Computed values

With PBEsol, we obtain for the (010) surface of Y6ZnSe5 [C2/m] (12.1 Å film) a D(E) averaged from about 0.2 eV below to about 0.2 eV above E_F of 0.490 states/eV per atom. With PBEsol, we obtain for the CsMgTlCl6(11-20) surface [P312, No. 149] (9.9 Å thick film) a γ_surf of 0.18 J/m². With HSE06, we obtain for La2CoRh3Pt6 [C2/m, No. 12] (remark: not the ground state; doubtful) a LaRh2Pt3–LaCo2Pt3 mixing energy (Cmmm endmembers as reference) of -11.88 meV/atom. With r2SCAN-L, we obtain for a neutral interstitial C atom in TiNb2WAl12 [Cmm2, No. 35] (48-atom supercell, referenced to the pure elements) (remark: doubtful: it includes the strain energy of another functional's geometry) an E_f of 1.40 eV. With PET-MAD-S 1.6 (machine-learned potential), we obtain for V4AuAlC2 [P-6m2, No. 187] (remark: without LO-TO splitting) a highest phonon wavenumber at q = 0 (without LO–TO splitting) of 703 cm-1. With PET-OMAD-S (machine-learned potential), we obtain for a Lu-for-La substitution (next to 10 Ge and 2 Pt) in La2PtGe3 [Pmm2, No. 25] (sublattice concentration 1/8) a ΔE_sub of 0.59 eV. With PET-OMAD-S+D3(BJ) (machine-learned potential), we obtain for the Rb2ZnGe(010) surface [Cmcm, No. 63] (7.8 Å thick film) a γ_surf of 0.51 J/m². Calculations on a sheet of Na2PdCl6 [R-3, No. 148] (2L) with rVV10 yield a cleavage energy E_cl of 0.29 J/m². With r2SCAN+D3(BJ), we obtain for TaWO4 [Cm, No. 8] an a of 9.989 Å, a b of 2.884 Å and a unit-cell edge length c of 5.011 Å. Calculations on the (100) surface of Pb3CdS4 [Imm2] (8.1 Å film) with HSE06 yield an electron affinity χ of 3.03 eV. With MS1, we obtain for a Sb-for-Te substitution in Cd2HgS2Te [I-4m2, No. 119] (sublattice concentration 1/5) a M_tot per cell of 1 Bohr magnetons and a largest atomic spin magnetic moment of 0.170 Bohr magnetons. Calculations on a neutral Pd antisite on the Pt site in MgPtPdAu [Pmmm, No. 47] (32-atom supercell, referenced to the pure elements) with r2SCAN yield an E_f of 0.02 eV. Calculations on TaMoCuAl8 [Cm, No. 8] with r2SCAN yield an a of 9.300 Å, a b of 3.697 Å and a unit-cell edge length c of 10.11 Å. Calculations on Hf4Ni4Bi3Sb [Fmm2, No. 42] with r2SCAN+D3(BJ) (remark: doubtful: the average over energy may be far from the value at the Fermi level itself, and can even change the other way) yield a D(E) averaged from about 0.4 eV below to about 0.4 eV above E_F of 0.544 states/eV per atom. With r2SCAN, we obtain for the Ti3Nb2Ru5(110) surface [P2/m, No. 10] (11.2 Å thick film) a calculated bandgap of 0.00 eV. With PET-OMat-S (machine-learned potential), we obtain for Sc3MnCu2Pb3 [Amm2, No. 38] a Debye temperature from elastic constants of 217.1 K. Calculations on a sheet of V2MnBr6 [C2/m, No. 12] (2L) with r2SCAN (remark: not the ground state) yield a largest atomic spin magnetic moment of 4.525 Bohr magnetons. Calculations on the (11-20) surface of Ca2AuO2Br [R-3m] (7.5 Å film) with WC yield an electron affinity χ of 1.41 eV. With PET-OMat-S (machine-learned potential), we obtain for MgPbSnS3 [P3m1, No. 156] (remark: without LO-TO splitting) a highest phonon wavenumber at q = 0 (without LO–TO splitting) of 266 cm-1. With EV93, we obtain for an In-for-Mo substitution in D019 MoIr3 (25% In doping) a D(E) averaged from about 0.4 eV below to about 0.4 eV above E_F of 0.555 states/eV per atom. Calculations on Fe5Si [Cmmm, No. 65] with r2SCAN (remark: doubtful: it relaxed to a cell whose proportions differ from the given one's by over 8%) yield an incompressibility of 160 GPa. Calculations on a neutral missing C atom in YNi2B2C [I4/mmm, No. 139] (30-atom supercell) with r2SCAN yield a D(E) averaged from about 0.4 eV below to about 0.4 eV above E_F of 0.409 states/eV per atom. With PBEsol, we obtain for Ti4Mo [P2_1/m, No. 11] a D(E) averaged from about 0.2 eV below to about 0.2 eV above E_F of 1.499 states/eV per atom, a Hill shear modulus of 27.30 GPa, an E_VRH of 76.77 GPa, a Hill-averaged Poisson ratio of 0.406, a longitudinal acoustic velocity (polycrystalline average) of 5.397 km s⁻¹ and an aggregate shear-wave velocity V_S of 2.145 km s⁻¹. Calculations on a neutral missing Sr atom in SrMg6Ga2 [P4/mmm, No. 123] (36-atom supercell) with BEEF-vdW yield a D(E) averaged from about 0.4 eV below to about 0.4 eV above E_F of 0.436 states/eV per atom.